Calculated properties

## Al₂GaNa₄Si₃O₁₂Cl (#9)
r²SCAN results
magnetic moment per atom: 0.00 μ_B/atom

## ZnIn5S8 (F-43m)
phonons alone in PBEsol, at 300 K results
300 K mean free path of conduction electrons: 5.6 nm

## HgRh₄Y₃ (#166)
GGA-PBEsol results
magnetic moment per atom: 0.00 μ_B/atom

## LaPt2B2C (I4/mmm)
r2SCAN+rVV10 results
B0: 207 GPa

## V₂TaC (#129)
isotropic Eliashberg theory in r2SCAN results
isotropic Eliashberg Tc (r2SCAN): 7.5 K

## TmSeO₃F (#14)
the free ion's multiplets results
effective magnetic moment of the free f ion at room temperature: 7.6 Bohr magnetons

## Sr₃B₂S₆ (#15)
r²SCAN results
mass per unit volume: 3.07 g/cc
decomposition energy (negative if stable): -17 meV atom⁻¹
crystal binding energy relative to isolated atoms: 4.84 eV per atom

## Co3NiSi8 (Pm-3m)
linear response in r2SCAN results
r2SCAN electron-phonon coupling constant λ including any spin-orbit correction: 0.30

## PbW2O8 (P2/c)
HSE results
magnetic moment per atom: 0.00 μ_B/atom

## Ti₅Ga₂N₃ (#166)
r2SCAN+DMFT at 600 K with no U on the anions, paramagnetic, from the conductivity under 0.5 eV results
effective plasma frequency ωp from the DMFT optical spectral weight below 0.5 eV: 3.79 eV

## BaBi2O4 (C2/m)
r2SCAN+rVV10 results
r2SCAN-BTE κl ∥ a at room temperature: 0.93 W/m·K
κph(300 K) parallel to b from the Peierls–Boltzmann equation at the r²SCAN level: 5.07 W/m·K
lattice thermal conductivity along the c axis at room temperature (BTE, r2SCAN): 1.31 W/m·K
phonon mean-free-path at a normalised accumulated thermal conductivity of 0.5 at room temperature (Peierls–Boltzmann equation, r²SCAN): 10.2 nm
lattice contribution to the thermal conductivity at room temperature (directional average, single isotope per element, r2SCAN + BTE): 2.44 W/m·K
r2SCAN BTE 4ph share of heat-carrying phonon scattering at room temperature: 8.5 %

## RbIO₂F₂ (#29), (100)-oriented surface
r2SCAN+rVV10 results
E_surf: 0.33 J/m^2

## C15 W₂Hf, (311)-oriented surface
r²SCAN results
workfunction: 4.03 eV

## ThCr2Si2-type Cu₂BaS₂
r²SCAN results
modulus of rigidity (G): 32 GPa
E-modulus: 84 GPa

## Cd2InMo3Se8 (R-3m)
HSE results
calculated direct band gap: 1.58 eV

## Mg₂Si₂As₃P (#5)
r2SCAN, at 300 K with vibrations results
vibrationally corrected r²SCAN volume at room temperature: 22.87 Å^3/atom

## Sr2Cu6P5 (I4/mmm)
r²SCAN results
enthalpy of formation: -0.53 eV per atom

## Ag₂BaSiSe₄ (#23)
r2SCAN+rVV10 results
mean atomic volume: 25.8 Å^3/atom

## AuAgK₂ (#38), (111)-oriented surface
r²SCAN results
E_surf: 0.25 J/m^2

## Si(CN2)2 (Pn-3m)
HSE results
magnetic moment per atom: 0.00 μ_B/atom

## SrMnGe2O6 (C2/c), temperature: 300
Boltzmann equation in PET-OMat, on a structure that the potential relaxed and DFT didn't results
remark: without scattering by spins
isotropic average of the lattice thermal conductivity κl at room temperature from MLP-based BTE calculations: 3.50 W/m·K
lattice contribution to the thermal conductivity at room temperature, maximum over all directions (Boltzmann transport, machine-learnt potential): 4.17 W/m·K
lattice contribution to the thermal conductivity at room temperature, minimized over direction (Boltzmann equation, ML interatomic potential): 3.08 W/m·K
ratio of maximum to minimum directional lattice thermal conductivity at room temperature from the Boltzmann transport equation with a machine learning interatomic potential: 1.35
κL,avg (300 K, isotopically pure, BTE, MLIP): 3.51 W/m·K
BTE-calculated a-axis lattice thermal conductivity κL at room temperature using a machine learning potential (MLP): 3.24 W/m·K

## ordered Mg₀.₂Zn₀.₈Te (#156)
r²SCAN results
mass per unit volume: 5.19 g/cc
decomposition energy (negative if stable): 17 meV atom⁻¹
crystal binding energy relative to isolated atoms: 2.54 eV per atom

## Hf2FeAl3 (R-3m), species: O2
r²SCAN results
energy released on O₂ uptake: 10.75 eV per molecule
gravimetric O₂ uptake in the first step: 5.4 %

## Zn₂Mg₄La (#65)
r²SCAN results
mass per unit volume: 3.83 g/cc
decomposition energy (negative if stable): 3 meV atom⁻¹
crystal binding energy relative to isolated atoms: 2.16 eV per atom
electronic density of states at the Fermi level N(EF): 0.55 per eV per atom

## monoclinic Lu₂O₃ (#12)
HSE results
calculated direct band gap: 5.69 eV
mass per unit volume: 10.19 g/cc
decomposition energy (negative if stable): 56 meV atom⁻¹
experimental value: Lu2O3 (bcc, Ia-3): density = 9.42 g/cm³; Lu2O3 (cubic, Ia-3): band gap = 5.8 eV

## alpha-BiAsO₄
r2SCAN with independent particles and HSE06's gap results
Abbe coefficient: 29.9
polarization anisotropy of the absorption onset: 0.08 eV
ε∞ (IPA): 4.22
theoretical maximum solar cell efficiency for a film 500 nm thick: 0.0 %
optical absorption coefficient α at 589 nm: 0.00 per μm

## Ga₂Cu₂SeS₃ (#5)
Boltzmann equation in r2SCAN results
proportion of κL due to wave-like phonon tunnelling at room temperature (Boltzmann equation, r2SCAN): 1.41 %
max-to-min anisotropy ratio of the phonon thermal conductivity at room temperature from r²SCAN BTE calculations: 1.18
lattice contribution to the thermal conductivity along the least conducting axis at room temperature, calculated by solving the BTE with the r²SCAN functional: 8.33 W/m·K
r2SCAN Boltzmann-equation mean phonon linewidth relative to frequency at room temperature: 2.53 %
average κL (r2SCAN, 300 K): 9.1 W/m·K

## SnMnF₆ (#148), temperature: 300
Boltzmann equation in r2SCAN results
remark: without scattering by spins
direction-averaged lattice contribution to the thermal conductivity at room temperature from Boltzmann transport theory at the r2SCAN level: 3.64 W/m·K
lattice contribution to the thermal conductivity along the least conducting axis at room temperature, calculated by solving the BTE with the r²SCAN functional: 3.23 W/m·K
max-to-min anisotropy ratio of the phonon thermal conductivity at room temperature from r²SCAN BTE calculations: 1.38

## GaTa (#123)
r²SCAN results
mean atomic volume: 16.3 Å^3/atom

## ZnCuNiZr (#216)
r²SCAN results
modulus of rigidity (G): 32 GPa
E-modulus: 89 GPa

## beta-AlCo
r2SCAN+rVV10 results
mean atomic volume: 11.3 Å^3/atom

## ZrMgO₃ (#148), temperature: 900, bands: hse06, carriers: holes, doping: 19
perturbation theory (r2SCAN) results
optical dielectric constant (AMSET input): 3.9